alpha-aluminum(III) oxide [R-3c, #167], aluminum-site yttrium (Y_Al), direction-averaged, at a neutral defect density of 1e20 cm^-3 | HSE06 (partly with r2SCAN force constants) + T-matrix and Boltzmann transport (remark: the same calculation in r2SCAN missed its lab check) | κL (300 K, boundary MFP 20 nm) 10.5 W m⁻¹ K⁻¹ | κL (300 K, boundary MFP 100 nm) 15.9 W m⁻¹ K⁻¹ | κL (300 K, boundary MFP 1000 nm) 22.4 W m⁻¹ K⁻¹
zinc-blende GaAs [F-43m], interstitial Mg, charge +2, no free-carrier scattering, 1e20 defects/cm³ | PBEsol (partly with r2SCAN force constants) + T-matrix and Boltzmann transport (remark: the same calculation in r2SCAN missed its lab check on dopants that give free carriers; the defect's scattering is probably a little low) | LTC at room temperature with the defect modelled as massless and altering only the interatomic force constants 26.7 W m⁻¹ K⁻¹
aluminium antimonide [F-43m, #216], antimony-site tin (Sn_Sb), charge state -1, free-carrier scattering neglected, defect concentration 1 × 10²⁰ cm⁻³ | PBEsol (partly with r2SCAN force constants) + T-matrix and Boltzmann transport (remark: the same calculation in r2SCAN missed its lab check on dopants that give free carriers; the change in the bonds probably reaches beyond the atoms calculated) | lattice thermal conductivity κL at room temperature in the mass-only approximation for defect scattering 40.7 W m⁻¹ K⁻¹
β-trisilicon tetranitride [P63/m, #176], silicon-site tantalum (Ta_Si), defects of charge +1, no scattering by free electrons or holes, mean over crystal directions | r2SCAN + T-matrix and Boltzmann transport (remark: this method missed its lab check on dopants that give free carriers; the defect's scattering is probably a little low; this method makes the pure crystal's conductivity far too high) | lattice contribution to the thermal conductivity at room temperature with 1 × 10¹⁷ defects per cm³ 203 W m⁻¹ K⁻¹ | κph (T = 300 K, n_def = 1 × 10¹⁸ cm⁻³) 190 W m⁻¹ K⁻¹ | κ_lat(300 K) at a defect concentration of 1×10¹⁹ cm⁻³ 138 W m⁻¹ K⁻¹ | kph (300 K, defect conc. 1e20 cm⁻³) 59.7 W m⁻¹ K⁻¹
elemental silicon-I, substitutional yttrium (Y_Si), Y relaxes away from the ideal site, net defect charge -1, phonon scattering by carriers not included | HSE06 (partly with r2SCAN force constants) + T-matrix and Boltzmann transport (remark: the same calculation in r2SCAN missed its lab check on dopants that give free carriers; from a small supercell, whose images affect the defect strongly; rough, as an atom is too loosely held to be harmonic) | lattice contribution to the thermal conductivity at room temperature with 1 × 10¹⁷ defects per cm³ 172 W m⁻¹ K⁻¹ | κph (T = 300 K, n_def = 1 × 10¹⁸ cm⁻³) 160 W m⁻¹ K⁻¹ | κ_lat(300 K) at a defect concentration of 1×10¹⁹ cm⁻³ 113 W m⁻¹ K⁻¹ | kph (300 K, defect conc. 1e20 cm⁻³) 42.9 W m⁻¹ K⁻¹
wurtzite aluminium nitride, aluminum-site tantalum (Ta_Al), +2 charge state, 1 × 10²⁰ defects per cm³, excluding scattering by free carriers, isotropic average | PBEsol (partly with r2SCAN force constants) + T-matrix and Boltzmann transport (remark: the same calculation in r2SCAN missed its lab check on dopants that give free carriers; the defect's scattering is probably a little low) | κL (300 K, defect IFC perturbation only) 214 W m⁻¹ K⁻¹
4H-carborundum, carbon-site zinc (Zn_C), 4H, C(h) site, neutral charge state, 2 unpaired electrons, defect concentration 1×10²⁰ cm⁻³, directionally averaged | PBEsol (partly with r2SCAN force constants) + T-matrix and Boltzmann transport (remark: the same calculation in r2SCAN missed its lab check; leaves out scattering by the defect's spin or reorientation; may not be converged in the phonon mesh; from a small supercell, whose images affect the defect strongly; sensitive to a small gap between the defect's levels) | lattice thermal conductivity κL at room temperature in the mass-only approximation for defect scattering 206 W m⁻¹ K⁻¹ | κL (300 K, defect IFC perturbation only) 140 W m⁻¹ K⁻¹
ZnInGaO4 [R3m], Sc on Zn's site, ordered model, charge +1, no free-carrier scattering, 1e20 defects/cm³ | HSE06 (partly with r2SCAN force constants) + T-matrix and Boltzmann transport (remark: the same calculation in r2SCAN missed its lab check on dopants that give free carriers; the defect's scattering is probably a little low; the real, disordered material conducts heat much less well) | phonon thermal conductivity normal to the c-axis at room temperature 26.8 W m⁻¹ K⁻¹ | lattice thermal conductivity along the c axis at room temperature 19.2 W m⁻¹ K⁻¹
diamond-cubic germanium, hydrogen interstitial defect (H_i), charge state -1, free-carrier scattering neglected, defect concentration 1 × 10²⁰ cm⁻³ | r2SCAN + T-matrix and Boltzmann transport (remark: this method missed its lab check on dopants that give free carriers) | κL (300 K, boundary MFP 20 nm) 7.35 W m⁻¹ K⁻¹ | κL (300 K, boundary MFP 100 nm) 14.7 W m⁻¹ K⁻¹ | κL (300 K, boundary MFP 1000 nm) 25.4 W m⁻¹ K⁻¹
cubic indium monoarsenide [F-43m, #216], arsenic-site selenium (Se_As), charge state +1, free-carrier scattering neglected | PBEsol (partly with r2SCAN force constants) + T-matrix and Boltzmann transport (remark: the same calculation in r2SCAN missed its lab check on dopants that give free carriers; the defect's scattering is probably a little low; the host's gap nearly or wholly closes in this functional) | lattice contribution to the thermal conductivity at room temperature with 1 × 10¹⁷ defects per cm³ 20.8 W m⁻¹ K⁻¹ | κph (T = 300 K, n_def = 1 × 10¹⁸ cm⁻³) 20.8 W m⁻¹ K⁻¹ | κ_lat(300 K) at a defect concentration of 1×10¹⁹ cm⁻³ 20.4 W m⁻¹ K⁻¹ | kph (300 K, defect conc. 1e20 cm⁻³) 18.1 W m⁻¹ K⁻¹ | κ_lat(300 K) at a defect concentration of 1×10²¹ cm⁻³ 11.6 W m⁻¹ K⁻¹
zincblende gallium monophosphide, phosphorus-site sulfur (S_P), charge state +1, free-carrier scattering neglected | HSE06 (partly with r2SCAN force constants) + T-matrix and Boltzmann transport (remark: the same calculation in r2SCAN missed its lab check on dopants that give free carriers; the defect's scattering is probably a little low) | lattice contribution to the thermal conductivity at room temperature with 1 × 10¹⁷ defects per cm³ 114 W m⁻¹ K⁻¹ | κph (T = 300 K, n_def = 1 × 10¹⁸ cm⁻³) 113 W m⁻¹ K⁻¹ | κ_lat(300 K) at a defect concentration of 1×10¹⁹ cm⁻³ 110 W m⁻¹ K⁻¹ | kph (300 K, defect conc. 1e20 cm⁻³) 87.3 W m⁻¹ K⁻¹ | κ_lat(300 K) at a defect concentration of 1×10²¹ cm⁻³ 44.4 W m⁻¹ K⁻¹
c-boron nitride, lithium interstitial defect (Li_i), charge state +1, free-carrier scattering neglected | HSE06 (partly with r2SCAN force constants) + T-matrix and Boltzmann transport (remark: the same calculation in r2SCAN missed its lab check on dopants that give free carriers; the defect's scattering is probably a little low) | lattice contribution to the thermal conductivity at room temperature with 1 × 10¹⁷ defects per cm³ 905 W m⁻¹ K⁻¹ | κph (T = 300 K, n_def = 1 × 10¹⁸ cm⁻³) 901 W m⁻¹ K⁻¹ | κ_lat(300 K) at a defect concentration of 1×10¹⁹ cm⁻³ 868 W m⁻¹ K⁻¹ | kph (300 K, defect conc. 1e20 cm⁻³) 686 W m⁻¹ K⁻¹ | κ_lat(300 K) at a defect concentration of 1×10²¹ cm⁻³ 366 W m⁻¹ K⁻¹
hexagonal gallium mononitride, nitrogen-site arsenic (As_N), defect charge +1, spin moment 1 μB, n_def = 1×10²⁰ cm⁻³, scattering by free carriers excluded, direction-averaged | HSE06 (partly with r2SCAN force constants) + T-matrix and Boltzmann transport (remark: the same calculation in r2SCAN missed its lab check on dopants that give free carriers; the defect's scattering is probably a little low; leaves out scattering by the defect's spin or reorientation; rough, as its electronic state depends on the k-points) | κL (300 K, defect IFC perturbation only) 85.6 W m⁻¹ K⁻¹
zincite (zinc monoxide), zinc-site zirconium (Zr_Zn), defects of charge +2, no scattering by free electrons or holes, mean over crystal directions | PBEsol (partly with r2SCAN force constants) + T-matrix and Boltzmann transport (remark: the same calculation in r2SCAN missed its lab check on dopants that give free carriers; the defect's scattering is probably a little low; the change in the bonds probably reaches beyond the atoms calculated) | lattice contribution to the thermal conductivity at room temperature with 1 × 10¹⁷ defects per cm³ 46.3 W m⁻¹ K⁻¹ | κph (T = 300 K, n_def = 1 × 10¹⁸ cm⁻³) 45.7 W m⁻¹ K⁻¹ | κ_lat(300 K) at a defect concentration of 1×10¹⁹ cm⁻³ 42.0 W m⁻¹ K⁻¹ | kph (300 K, defect conc. 1e20 cm⁻³) 29.5 W m⁻¹ K⁻¹ | κ_lat(300 K) at a defect concentration of 1×10²¹ cm⁻³ 12.6 W m⁻¹ K⁻¹
cubic diamond (carbon), substitutional scandium (Sc_C), charge state -1, free-carrier scattering neglected | r2SCAN + T-matrix and Boltzmann transport (remark: this method missed its lab check on dopants that give free carriers; may not be converged in the phonon mesh; rough, as it's largely extrapolated to long waves) | κ_lat(300 K) at a defect concentration of 1×10²¹ cm⁻³ 114 W m⁻¹ K⁻¹
wurtzite beryllium monoxide [P63mc, #186], beryllium-site silicon (Si_Be), charge state 0, orientational average | HSE06 (partly with r2SCAN force constants) + T-matrix and Boltzmann transport (remark: the same calculation in r2SCAN missed its lab check) | lattice contribution to the thermal conductivity at room temperature with 1 × 10¹⁷ defects per cm³ 381 W m⁻¹ K⁻¹ | κph (T = 300 K, n_def = 1 × 10¹⁸ cm⁻³) 373 W m⁻¹ K⁻¹ | κ_lat(300 K) at a defect concentration of 1×10¹⁹ cm⁻³ 310 W m⁻¹ K⁻¹ | kph (300 K, defect conc. 1e20 cm⁻³) 134 W m⁻¹ K⁻¹ | κ_lat(300 K) at a defect concentration of 1×10²¹ cm⁻³ 32.7 W m⁻¹ K⁻¹
rocksalt magnesium monoxide, magnesium-site carbon (C_Mg), charge state +2, off-center C, free-carrier scattering neglected, defect concentration 1×10²⁰ cm⁻³ | r2SCAN + T-matrix and Boltzmann transport (remark: this method missed its lab check on dopants that give free carriers) | lattice thermal conductivity κL at room temperature in the mass-only approximation for defect scattering 51.5 W m⁻¹ K⁻¹
monoclinic hafnium(IV) oxide [P21/c, #14], hafnium-site tantalum (Ta_Hf), +1 charge state, 1 × 10²⁰ defects per cm³, excluding scattering by free carriers, isotropic average | HSE06 (partly with r2SCAN force constants) + T-matrix and Boltzmann transport (remark: the same calculation in r2SCAN missed its lab check on dopants that give free carriers; the change in the bonds probably reaches beyond the atoms calculated; the host's anharmonic force constants fit less well than usual) | lattice thermal conductivity κL at room temperature in the mass-only approximation for defect scattering 13.1 W m⁻¹ K⁻¹
B3 aluminum monophosphide, phosphorus-site germanium (Ge_P), charge state -1, free-carrier scattering neglected, defect concentration 1 × 10²⁰ cm⁻³ | r2SCAN + T-matrix and Boltzmann transport (remark: this method missed its lab check on dopants that give free carriers) | lattice thermal conductivity κL at room temperature in the mass-only approximation for defect scattering 67.3 W m⁻¹ K⁻¹
zinc-blende InP [F-43m], Fe on In's site, neutral, 5 unpaired electrons | HSE06 (partly with r2SCAN force constants) + T-matrix and Boltzmann transport (remark: the same calculation in r2SCAN missed its lab check; leaves out scattering by the defect's spin or reorientation) | lattice contribution to the thermal conductivity at room temperature with 1 × 10¹⁷ defects per cm³ 71.6 W m⁻¹ K⁻¹ | κph (T = 300 K, n_def = 1 × 10¹⁸ cm⁻³) 70.9 W m⁻¹ K⁻¹ | κ_lat(300 K) at a defect concentration of 1×10¹⁹ cm⁻³ 64.9 W m⁻¹ K⁻¹ | kph (300 K, defect conc. 1e20 cm⁻³) 40.7 W m⁻¹ K⁻¹ | κ_lat(300 K) at a defect concentration of 1×10²¹ cm⁻³ 16.7 W m⁻¹ K⁻¹
rutile tin(IV) oxide [P42/mnm, #136], tin-site niobium (Nb_Sn), charge state +1, free-carrier scattering neglected, defect concentration 1 × 10²⁰ cm⁻³ | PBEsol (partly with r2SCAN force constants) + T-matrix and Boltzmann transport (remark: the same calculation in r2SCAN missed its lab check on dopants that give free carriers; the defect's scattering is probably a little low; the change in the bonds probably reaches beyond the atoms calculated) | phonon thermal conductivity normal to the c-axis at room temperature 29.0 W m⁻¹ K⁻¹ | lattice thermal conductivity along the c axis at room temperature 41.8 W m⁻¹ K⁻¹
bixbyite In2O3 [Ia-3], Sb on In's site, S6-symmetric In site, charge +2, no free-carrier scattering, 1e20 defects/cm³ | r2SCAN + T-matrix and Boltzmann transport (remark: this method missed its lab check on dopants that give free carriers) | lattice thermal conductivity κL at room temperature in the mass-only approximation for defect scattering 13.4 W m⁻¹ K⁻¹
c-boron monophosphide, nitrogen interstitial defect (N_i), charge state +1, free-carrier scattering neglected, defect concentration 1 × 10²⁰ cm⁻³ | r2SCAN + T-matrix and Boltzmann transport (remark: this method missed its lab check on dopants that give free carriers) | κL (300 K, boundary MFP 20 nm) 26.5 W m⁻¹ K⁻¹ | κL (300 K, boundary MFP 100 nm) 57.9 W m⁻¹ K⁻¹ | κL (300 K, boundary MFP 1000 nm) 102 W m⁻¹ K⁻¹